DFT results

With harmonic transition-state theory on r²SCAN+rVV10//rev-vdW-DF2, we obtain for the Si3H8* → SiH3SiH2* + SiH3* step on a mixed Ni/Si-terminated NiSi(111) slab carrying 2.6 co-adsorbed PF3 per nm² (A = 1.16 nm²) (remark: the same calculation in rev-vdW-DF2 missed its lab check on clean surfaces' barriers; an adsorbed state may be short-lived; the layer rearranges into a higher form than its reference, and a lower one may exist; a lower path, on which other bonds change too, may exist) a log10 of the forward rate constant in s⁻¹ (200 °C) of 1.9, a log10 of the forward rate constant in s⁻¹ (300 °C) of 3.5 and a log10 of the forward rate constant in s⁻¹ (400 °C) of 4.7.

With harmonic transition-state theory on rev-vdW-DF2, we obtain for the surface reaction H2O* → OH* + H* over Rh(111) in the presence of 1.9 adsorbed acac groups per nm² (1.57 nm² cell, acac: acetylacetonate) (remark: this method missed its lab check on clean surfaces' barriers) a log10 of the forward rate constant in s⁻¹ (200 °C) of 4.1, a log10 of the forward rate constant in s⁻¹ (300 °C) of 5.7, a log10 of the forward rate constant in s⁻¹ (400 °C) of 6.8 and a log10 of the backward rate constant in s⁻¹ (300 °C, per site at unit coverages) of 6.9.

Calculations on the reaction Ir(cod)(Cp)* → Ir(cod)* + (Cp)* on Ir(211) (cod: 1,5-cyclooctadiene) with harmonic transition-state theory on RPBE//rev-vdW-DF2 (remark: an adsorbate's ring lies on the surface, and has nearly left its metal; the path may rise further; only an estimate, as no saddle converged) yield a log10 of the forward rate constant in s⁻¹ (200 °C) of -0.1, a log10 of the forward rate constant in s⁻¹ (300 °C) of 2.1 and a log10 of the forward rate constant in s⁻¹ (400 °C) of 3.7.

With harmonic transition-state theory on rev-vdW-DF2, we obtain for boron-assisted abstraction MoO2Br2* + B* → MoO2Br* + BBr* on Mo(110) precovered with 23.2 B per nm² (A = 1.12 nm²) (remark: this method missed its lab check on clean surfaces' barriers; a ligand has nearly left the adsorbed molecule; may be too fast, as any rise to the separated fragments isn't counted) a log10 of the forward rate constant in s⁻¹ (200 °C, per site at unit coverages) of 4.3, a log10 of the forward rate constant in s⁻¹ (300 °C, per site at unit coverages) of 5.8 and a log10 of the forward rate constant in s⁻¹ (400 °C, per site at unit coverages) of 6.8.